Simulation summary

* cleavage of the Si–O bond in Si(OH)2F-OH by HF in combination with H3PO4, in aqueous solution, explicit solvation by 3 extra waters, 1 molar etchant in preassociated form, associative channel: ωB97M-V/C-PCM//B3LYP-D4 (remark: this method missed its lab check; the change with temperature is unreliable) log10(k_Eyring/s⁻¹) per bond at 80 °C with 1 mol/L pre-associated etchant 3.4, log10(k_Eyring/s⁻¹) per bond at 160 °C with 1 mol/L pre-associated etchant 3.1
* first intermediate, acid hydrolysis (H3O⁺, aq.) of the Si-N bond of SiF3-NHSiH3, silicon nitride cluster, 4 further explicit waters, etchant at 1 mol/L, associative path; at this point: adduct: ωB97M-V/SMD//B3LYP-D4 Wiberg index of the scissile Si–N bond to the leaving group 0.73, net atomic charge of the silicon centre from intrinsic atomic orbitals 1.99 e, IAO charge on the leaving N -1.18 e, Si–O Wiberg index for the newly created bond 0.53
* antimony substituted on an Si site at the coincidence interface of Pnma NiSi(010) with bilayer graphene, substituting for Si 1.4 Å from the interface plane, one solute atom per 1.13 nm², matched at 4:21 surface cells, rotated by 12.6°, graphene strained by 2.4% and 1%: r²SCAN+rVV10 (remark: not checked against measurements; an idealized interface, with no sites tried inside the graphene) segregation energy E_seg (zero: solute substituting in bulk NiSi, negative: bound) -1.66 eV
* GaMe3 adsorbed on bare monoclinic WO3(001), molecular adsorption, coverage 0.92 nm⁻²: r²SCAN+rVV10 (remark: at best metastable, as a reacted form is lower in r2SCAN+rVV10) surface distortion energy 0.14 eV, molecular deformation energy on adsorption 0.14 eV, interaction energy of the deformed adsorbate and surface -1.19 eV, nonlocal dispersion component of E_ads -0.37 eV
* clean (110) surface of In0.5Ga0.5As, recoil ejection of As from the surface, θ = 0° kick along the outward normal to As, 7.593 eV, anchored by 2 As-Ga and 1 As-In bonds, 0.18 Å below the highest atom, 1.46 nm² cell, 0 K, single trajectory: r²SCAN molecular dynamics E_kin,⊥ of the As atom at 13.38 fs 6.76 eV, E_kin,⊥ of the As atom at 24.6 fs 5.43 eV, E_kin,⊥ of the As atom at 40.1 fs 3.72 eV, E_kin,⊥ of the As atom at 58.76 fs 2.36 eV, E_kin,⊥ of the As atom at 80.89 fs 1.60 eV, E_kin,⊥ of the As atom at 106.05 fs 1.14 eV
* regular O atom near the interface of amorphous SiO2 on rutile SnO2(101), 0.8 Å into the amorphous SiO2 from interface 1, total charge +1, reaction: O-H → H on another O, sought towards the channel's middle: r²SCAN + transition-state theory with a kT/h prefactor (remark: one path at one site in one model; a route with other bond changes is lower; not checked against measurements) common logarithm of the forward rate coefficient in s⁻¹, with zero-point correction, at 125 °C -6.5, common logarithm of the forward rate coefficient in s⁻¹, with zero-point correction, at 400 °C 1.6, base-10 logarithm of the reverse rate constant (s⁻¹) including zero-point energy at 125 °C 2.8, base-10 logarithm of the reverse rate constant (s⁻¹) including zero-point energy at 400 °C 7.2
* an N vacancy with added 2 F near the interface of Si3N4 on the polar faces of Al0.25Ga0.75N, 1.4 Å into the Al0.25Ga0.75N from interface 1, the metal face, (0001), of Al0.25Ga0.75N against Si3N4: HSE06 (remark: one site in one model; not checked against measurements) total detachment energy of 2 F to free atoms at unchanged charge state +1 8.61 eV, total detachment energy of 2 F to free atoms at unchanged charge state 0 8.33 eV, total detachment energy of 2 F to free atoms at unchanged charge state -1 9.09 eV, binding energy relative to 2 atomic F (positive if bound), EF = 0 at the Al0.25Ga0.75N VBM 7.32 eV, energy released on binding 2 free F atoms, EF at mid-gap of Al0.25Ga0.75N 8.61 eV, energy released on binding 2 free F atoms, EF = E_CBM of Al0.25Ga0.75N 9.09 eV
* amorphous In-Ga-Zn oxide (In:Ga:Zn = 1:3:6), Zn atom (with a share of the trapped electrons; neighbours O at 1.85, 1.85 and 1.99 Å; nearest metal Ga at 2.83 Å; 2.65 Å from the defect) at an O vacancy (charge 0; the missing O was bonded to 4 Zn; nearest metals Zn at 1.6 Å, Zn at 1.8 Å, Zn at 1.9 Å, Zn at 2.6 Å and Ga at 3.5 Å): r2SCAN (remark: such values missed their lab check; a learned potential made the glass) electric quadrupole interaction constant C_Q(⁶⁷Zn) 49.1 MHz, EFG tensor asymmetry 0.83
* hydroxylated wurtzite ZnO(0001) (5.6 bridging OH/nm²), surface O atom (bonded to H and 2 Zn; accepting an H bond from O; 0.2 Å above the adsorbate-free surface's top heavy atom) beside intact adsorbed SiHCl3, at a coverage of 0.92/nm²: r²SCAN ΔSCF on r²SCAN+rVV10 geometries (remark: its lab check passed, but had no case like this; the slab has an unscreened polarization field; the slab's own field lowers the top's lines by roughly 0.2 eV against the substrate's; at best metastable, as a reacted form is lower; a bond of the surface opens) O 1s binding energy (referenced to the vacuum level of the adsorbate-free surface, calibrated to one measured line) 534.76 eV, XPS chemical shift of O 1s from the substrate component 1.48 eV, initial-state O 1s chemical shift referenced to the substrate signal 0.40 eV
* ZrN (Fm-3m, no. 225), under [110] uniaxial tensile stress: r2SCAN relative change in volume ΔV/V0 under 1% tensile strain 0.5 %, relative change in volume ΔV/V0 under 2.5% tensile strain 1.1 %, relative change in volume ΔV/V0 under 5% tensile strain 2.3 %, relative change in volume ΔV/V0 under 7.5% tensile strain 3.5 %, relative change in volume ΔV/V0 under 10% tensile strain 4.8 %, relative change in volume ΔV/V0 under 12.5% tensile strain 6.2 %
* α-cristobalite SiO2(101) with a single-silanol density of 4.9 nm⁻², reaction O-H* + BCl3 + NH3 → O-BCl2* + NH3·HCl (first ligand exchange), cell area 1.63 nm²: r²SCAN+rVV10 (remark: the saddle covers only a later part of the step) TS bond length of the new B-O bond 1.35 angstrom, TS bond length of the scissile O-H bond 2.71 angstrom, TS bond length of the scissile B-Cl bond 2.91 angstrom
* Ru(Me-amd)2(CO)2 adsorbed on Ru(0001) precovered with 7.5 O per nm², 1.59 nm² cell, Me-amd: N,N'-dimethylacetamidinate: rev-vdW-DF2 (remark: this method missed its lab check on clean surfaces) adsorption energy ΔE_ads (exothermic negative) -3.50 eV, ΔΔE_ads vs. clean surface (positive = weaker binding) 1.22 eV